Calculated properties

vdW-DF2 run on Na3Bi (10-11) surface in P-3c1, #165, 10.3 Å thick film finished: EA = 3.55 eV
LDA run on Bi2Te2Se (010) surface in P21/m, #11, 10.8 Å thick film (remark: doubtful: the cell's symmetry or starting geometry may have kept it from a lower structure) finished: EA = 4.99 eV